Calculated properties

Crystal & Case & Method & Remark & ΔE$_{seg}$ for the lowest-energy segregation site, bulk WSi$_{2}$ substitutional reference (negative = attractive) [eV] \\
\hline
carbon on Si sites in the tetragonal WSi$_{2}$(110) / N-terminated TiN(111) coincidence interface & 0.71 nm² of interface per solute atom, surface cell ratio 4:9, relative rotation 0.2°, residual TiN strain 1.2% / 0.4% & GGA-PBEsol & not checked against measurements; an idealized interface, with no sites tried inside the TiN & -2.64 \\